Calculated properties

- monoclinic TaNb2C3 (C2/m, No. 12), neutral niobium vacancy (site 3 of 3), pure-element reservoirs, 36-atom supercell: HSE06 (remark: doubtful: it includes the strain energy of another functional's geometry) formation enthalpy 4.65 eV
- orthorhombic NbMoSSe3 (Pmm2, No. 25), neutral selenium on the sulfur site, pure-element reservoirs, 24-atom supercell: rVV10 formation enthalpy 0.58 eV
- orthorhombic Y5Co2Cu (Fmmm, No. 69), neutral interstitial boron, pure-element reservoirs, 32-atom supercell: HSE06 (remark: doubtful: it includes the strain energy of another functional's geometry) formation enthalpy -0.23 eV
- RuNi3Si8 (Fmmm), neutral Ni vacancy (site 2 of 2), 24-atom cell, from the pure elements: HSE06 (remark: doubtful: it includes the strain energy of another functional's geometry) formation enthalpy 2.50 eV